Simulation summary

| Formula | Symmetry | Theory | Result |
|---|---|---|---|
| CrTaO4 | P2/m | r2SCAN+U | largest atomic magnetic moment 2.47 μB; magnetic polarization J 0.00 T; energy of the lowest non-ferromagnetic order relative to the ferromagnetic state -1 meV per magnetic atom |
| La₂Bi₄O₉ | C2 | r2SCANh | magnetization M 0.00 Bohr magnetons per atom |